hydroxylated α-cristobalite SiO2(101) (single silanols, 4.9 OH/nm²), loss peak (mostly the O-H stretch of weakly hydrogen-bonded OH bonded to Si) in the infrared difference spectrum (after less before, reacting groups only, field normal to the surface, 20 cm-1 line width) of the step O-MoCl4* + H2O → O-MoCl3(OH)* + HCl (earlier: MoCl5 binds at O-H and loses Cl as HCl), 1.6 nm² surface cell | r2SCAN+rVV10 (remark: such values missed their lab check in r2SCAN+rVV10; the product may have lower forms) | harmonic wavenumber: 3696 cm-1
baddeleyite-type hafnia, Si_Hf-V_Hf complex, charge -3, C1 symmetry, local vibrational mode: the highest of 3, mainly a stretch of O-Si | RPBE at r2SCAN's lattice (remark: its lab check passed, but had no case like this) | harmonic wavenumber: 1074 cm-1